Calculated properties

CuHgZnAlTe₄ [#82]; r2SCAN+rVV10; energy above competing phases: -1 meV/atom
magnesium vanadium oxide (Mg₃VO₄) [#221]; r2SCAN+U; energy above competing phases: 18 meV/atom
Bi2O3 [P23]; DFT-r2SCAN; energy above competing phases: 49 meV/atom
sodium barium zirconium nitride (Na₆Ba₃Zr₂₆N₃₉) [#143]; DFT-r2SCAN; energy above competing phases: 31 meV/atom; cohesive energy: 6.32 eV/atom
Ca₃O(CO₄) [#62]; DFT-r2SCAN; energy above competing phases: 68 meV/atom
potassium mercury cadmium telluride (K₈Hg₃CdTe₄) [#221]; r2SCAN+rVV10 (remark: with spin-orbit coupling); energy above competing phases: 69 meV/atom
Th4Ge3Bi [Pm-3m]; r2SCAN+rVV10 (remark: with spin-orbit coupling); energy above competing phases: 71 meV/atom
lead yttrium tantalum oxide (Pb₂YTaO₆) [#15]; DFT-r2SCAN (remark: with spin-orbit coupling); energy above competing phases: 54 meV/atom
TaNb3N4 [P-6m2]; DFT-r2SCAN; energy above competing phases: 11 meV/atom; states at Fermi level: 0.06 per eV per atom
titanium niobium gold boride (Ti₂NbAu₂B₄) [#12]; DFT-r2SCAN (remark: with spin-orbit coupling); energy above competing phases: 81 meV/atom
Zn7TlInGe7As16 [P1]; DFT-HSE06; energy above competing phases: 19 meV/atom
magnesium gold tantalum oxide (Mg₂Au₃TaO₆) [#12]; DFT-r2SCAN (remark: with spin-orbit coupling); energy above competing phases: 48 meV/atom
MgTaCoOs [F-43m]; DFT-r2SCAN (remark: with spin-orbit coupling); energy above competing phases: 51 meV/atom
tricalcium silicate [#129]; DFT-r2SCAN; energy above competing phases: 19 meV/atom
Nb-Au compound NbAu₂ [#139]; DFT-r2SCAN (remark: with spin-orbit coupling); energy above competing phases: 39 meV/atom
SnNbO₃F [#14]; r2SCAN+rVV10; energy above competing phases: 2 meV/atom
Ba₁₁SrLu₂₃AgO₄₈ [#1]; DFT-r2SCAN; energy above competing phases: 59 meV/atom
Ba₃ScPt₂Zn₂O₃ [#123]; DFT-r2SCAN (remark: with spin-orbit coupling); energy above competing phases: 75 meV/atom
BiMg16Si7O31F [Cm]; r2SCAN0; energy above competing phases: 108 meV/atom
monoclinic LaBiOS₂; r2SCAN+D4; energy above competing phases: -5 meV/atom
KNa₃Nb₂SbAsO₁₂ [#12]; DFT-r2SCAN; energy above competing phases: 98 meV/atom
LaBi₇Fe₆(BO₃)₁₄ [#148]; r2SCAN+U (remark: with spin-orbit coupling); energy above competing phases: 32 meV/atom
KLaTi₃Bi₃Sb₂ [#12]; r2SCAN+rVV10 (remark: with spin-orbit coupling); energy above competing phases: 35 meV/atom
scandium zirconium molybdenum nitride (Sc₃Zr₇Mo₂N₁₂) [#12]; DFT-r2SCAN; energy above competing phases: 32 meV/atom; states at Fermi level: 0.22 per eV per atom